Crystal, Symmetry, Theory, Remark, Formation energy per atom [eV/atom]
TaNbP2, P-6m2, optB88-vdW, -, -0.95
HfSnSiGeO8, Cm, MACE-MPA-0 (machine-learned potential), -, -2.42
ordered Cd₀.₂Zn₀.₈O, "R3m, No. 160", DFT (r2SCAN), doubtful: it includes the strain energy of another functional's geometry, -1.52
SrSbP, "P4/nmm, No. 129", DFT (PBE), -, -0.69